Simulation summary

At the r²SCAN level, single-layer NbOI2 with the NbOI2 structure (at +4% strain along the metal-oxygen chain axis with the other axis held, uniform polarization reversal at fixed lattice) (remark: not checked against measurements) shows a polarization switching barrier of 218.87 meV per 8-atom cell.